DFT results

HSE06 predicts that a neutral Au vacancy (12-fold site) in MgAu6 (P4/mmm) (28-atom cell) has an electronic density of states near the Fermi level (within about 0.4 eV) of 0.246 states/eV per atom.
HSE06 predicts that a Mn dopant on a Ca site (Mn$_{Ca}$) in Ca$_2$SnO$_4$ (Pbam, orthorhombic) (1 in 8) has a theoretical maximum gap around the Fermi energy of 3.354 eV, a theoretical E$_{LUMO}$ − E$_{HOMO}$ of 3.354 eV, a net μ$_{spin}$ per cell of 5 Bohr magnetons and a largest local spin magnetic moment μ$_{spin}$ of 4.494 Bohr magnetons. In the lab, undoped Ca2SnO4 (Pbam) shows a band gap of 5.05 eV.
HSE06 gives Pt$_5$Cu$_7$ (Cmmm, orthorhombic) a theoretical bandgap energy of 0.00 eV.
PBEsol+SOC predicts that BaCoS2O8 (C2/m) has a magnetization M of 0.25 μ_B/atom.